Simulation summary

Q: What does HSE give for PtZnSi (P4/nmm)?
A: The calculated band gap is 0.00 eV.

Q: What does r²SCAN give for Sc2InAl (P4/mmm)?
A: The lattice constant a is 3.144 Å, the lattice constant c is 8.416 Å, the density is 4.626 g/cm³, the mean distance to the nearest neighbour is 3.019 Å and the mean distance from Sc to its 12 nearest neighbours is 3.089 Å.

Task: estimate the PET-MAD-S 1.6 (machine-learned potential) result for BGa₃Al₄N₈ (P3m1).
Answer: shear modulus (Hill average) 79.17 GPa, Young's modulus (Hill average) 210.3 GPa, elastic constant C11 297.9 GPa, elastic constant C12 195.6 GPa, elastic constant C13 107.3 GPa and elastic constant C33 423.4 GPa

Q: What does HSE give for NaSbTi₂O₆ (C2/m)?
A: The density is 3.795 g/cm³, the mean distance to the nearest neighbour is 1.920 Å, the lattice constant a is 10.74 Å, the lattice constant b is 5.373 Å, the lattice constant c is 5.502 Å and the β of the conventional cell is 112.0 °.

Task: estimate the HSEsol result for SnSeTe (P3̄m1).
Answer: calculated band gap 0.00 eV

Q: What does GGA-PBEsol give for Ga₂AlPAs₂ (I4̄m2)?
A: The lowest optical phonon at the zone centre (negative if imaginary) is 78.83 cm⁻¹.

Task: estimate the GGA-PBEsol result for TiRu₂NiAl₂ (Cmmm).
Answer: volume 13.1 Å³/atom

Q: What does GLLB-SC give for ScAlCO (P6₃mc) (uniaxial [11̄00] strain of +1.6%, laterally clamped)?
A: The calculated smallest direct gap is 3.584 eV.

Task: estimate the HSE result for Mn₆SiGe₂ (P6̄2m).
Answer: net moment 2.52 μB/atom

Task: estimate the vdW-DF-cx result for ZrNb₃ (Fm3̄m).
Answer: calculated band gap 0.00 eV
When Zr0.25Nb0.75 (alloy) is measured, the band gap is 0 eV (metallic, no gap).

Task: estimate the LDA result for spinel ZnGa₂O₄.
Answer: calculated smallest direct gap 2.721 eV

Task: estimate the HSE result for In₃Ga₂As₂Bi₃ (R3m) (remark: doubtful: it includes the strain energy of another functional's geometry).
Answer: energy of formation -0.15 eV/atom

Q: What does GGA-PBEsol give for Sr₂Pd₃Ge (R3̄m)?
A: The volume is 19.7 Å³/atom.

Q: What does r²SCAN give for LaCuAl₂Ga (I4mm) ((001)-plane biaxial strain: +3%, cell clamped out of plane)?
A: The lowest optical phonon at the zone centre (negative if imaginary) is 96.21 cm⁻¹.

Task: estimate the r2SCAN+D3(BJ)-ATM result for Ga₄CO₄ (I4̄).
Answer: mean electronic relative permittivity 4.087, long-wavelength refractive index (mean over directions) 2.022 and birefringence (extraordinary less ordinary index) 0.043

Task: estimate the GGA-PBEsol result for Mg₂TiNbO₆ (R3).
Answer: volume 10.6 Å³/atom